{"compound": "amorphous InGaZnO4", "system": "O atom (bonded to 2 In and 1 Zn; 2.81 Å from the defect) at an O vacancy holding one H (charge -1; as H on metal; the missing O was bonded to 1 In, 1 Ga and 2 Zn; nearest metals Ga at 1.7 Å, Zn at 2.0 Å, Zn at 2.4 Å, In at 3.1 Å and Ga at 3.2 Å)", "method": "LAK on r2SCAN geometries", "remark": "such values missed their lab check; a learned potential made the glass; it may ionize in a larger cell; metals trap two of the electrons, and in HSE06 such forms are almost never as stable as charge +1; the sign means little, as η is near 1", "NQCC C_Q for ¹⁷O [MHz]": -5.05}